First-principles data

Compound; Space group; Functional; Result
CsCeAgS3; Cmcm, no. 63; r2SCAN+rVV10; "hole effective mass along a 1.1 mₑ; c-axis hole effective mass 2.0 mₑ; hole effective mass along [010] 2.3 mₑ"
Na2CeYF8; I-4m2, no. 119; r2SCAN+U; calculated VBM–CBM gap 1.98 eV
Mn4CuGaC2; P-6m2, no. 187; DFT (r2SCAN); "Mn 3d PDOS at EF (states/eV/Mn atom) 0.33; Cu 3d PDOS at EF (states/eV/Cu atom) 0.10; Ga 4s PDOS at EF (states/eV/Ga atom) 0.008; Ga 4p PDOS at EF (states/eV/Ga atom) 0.10; C 2p PDOS at EF (states/eV/C atom) 0.039"
Rb4KF6; R-3c, no. 167; DFT (r2SCAN); "closest K–F contact distance 2.54 Å; closest Rb–F contact distance 2.78 Å"
NaMnAs2O7; C2, no. 5; hybrid DFT (HSE06); calculated direct band gap 2.93 eV
NbWPd; P4/nmm, no. 129; DFT (r2SCAN); "unscreened free-carrier plasma energy ħω_p 4.56 eV; lowest principal unscreened plasma frequency 4.04 eV; ħω of the lowest plasmon 14.17 eV; solar absorptance αs (opaque) 41 %; visible light transmission (VLT) through a 10 nm film 13 %; spectral width of the indefinite-permittivity range 0.00 eV"
Rb4B9S9; P-1, no. 2; DFT (r2SCAN); "shear modulus 6.5 GPa; Young's modulus (Y) 17.1 GPa; Poisson ratio 0.31; density 2.43 g/cc; bulk modulus B 14.3 GPa; universal anisotropy factor AU 1.3"
TiNb4C4; I4/m, no. 87; DFT (r2SCAN); volume per atom 12.3 Å3/atom
Rb3GaBi2; Ibam, no. 72; r2SCAN+rVV10; formation energy from the elements -0.43 eV atom⁻¹
Ba3Ni2P4; C2/m; DFT (r2SCAN); "C_abs/V of a small sphere in water (400–700 nm) 18 μm²/μm³; C_abs/V of a small sphere in water (700–1350 nm) 12 μm²/μm³"
NiAuS2; R-3m, no. 166; DFT (r2SCAN); maximum spin moment within an atomic sphere 0.81 Bohr magnetons
La5Ag; Cm, no. 8; DFT (r2SCAN); formation energy from the elements -0.08 eV atom⁻¹
BaCa2Ag2; I4/mmm, no. 139; DFT (r2SCAN); "mean net atomic charge of Ba from Bader analysis 1.15 e; mean net atomic charge of Ca from Bader analysis 1.14 e; mean net atomic charge of Ag from Bader analysis -1.72 e"
Ag8ZnGa2; C2/m, no. 12; DFT (r2SCAN); "shear modulus 25.0 GPa; Young's modulus (Y) 69.1 GPa; Poisson ratio 0.38; density 9.64 g/cc; bulk modulus B 99.7 GPa; universal anisotropy factor AU 2.7"
C13H20O7; P21, no. 4; hybrid DFT (HSE06); "calculated direct band gap 6.24 eV; calculated band gap including spin-orbit coupling 6.21 eV"
Y2AgGa8; P4/mmm, no. 123; DFT (r2SCAN); "unscreened free-carrier plasma energy ħω_p 5.36 eV; lowest principal unscreened plasma frequency 4.30 eV; ħω of the lowest plasmon 13.91 eV; plasmonic figure of merit −ε′/ε″ at 633 nm 0.40; solar absorptance αs (opaque) 27 %; visible light transmission (VLT) through a 10 nm film 14 %"